DFT results

## OOH(ads) on CH3-precovered Ru(0001) with a CH3 areal density of 5.9 × 10^14 cm⁻², cell cross-section 1.02 nm^2
rev-vdW-DF2 results
remark: this method missed its lab check on clean surfaces; an adsorbed state may be short-lived; a bond is so stretched that an adsorbate may be little more than its pieces; includes a transfer of charge that depends on the cell, and is probably overstated
ΔΔE_ads vs. clean surface (positive = weaker binding): 0.43 eV

## OH adsorbed on Ir(211) precovered with 1.6 (MeCp) per nm², 1.82 nm² cell
rev-vdW-DF2 results
remark: this method missed its lab check on clean surfaces; the clean surface's cell may differ in width
ΔΔE_ads vs. clean surface (positive = weaker binding): 0.06 eV